ωB97M-V//ωB97X-D3(BJ) run on the gas-phase dissociation Ir(EtCp)(cod)⁻ → Ir(cod)⁻ + EtCp, cod: 1,5-cyclooctadiene (remark: not checked against measurements; the ion is at best metastable) finished: dissociation energy at 0 K = 3.95 eV